DFT results

rev-vdW-DF2 predicts that monolayer InS (GaSe type) on monolayer ZrSe$_2$, parallel-stacked, AbC BccB (stacking listed bottom to top, anions in uppercase, layers strained to a common in-plane lattice constant) (remark: not checked against measurements; sensitive to the choice of valence shells) has an energy relative to AbC AbbA stacking of 21.51 meV per unit cell and an interlayer spacing between the facing atomic planes of 3.081 Å. r2SCAN+rVV10 predicts that a bilayer of GaSe-type GaInSe2 (Se-Ga-In-Se from the bottom) on ZrSe2 with its upper layer shifted 5/6 of the cell's long diagonal from AbC CaaC stacking (letters from the bottom, anions uppercase, strained to a common lattice, AbC AbbA reached at 1/3) (remark: not checked against measurements) has an energy relative to AbC AbbA stacking of 54.77 meV per unit cell, an interlayer spacing between the facing atomic planes of 3.548 Å and an electrostatic potential step (vacuum above minus below) of -194.2 mV.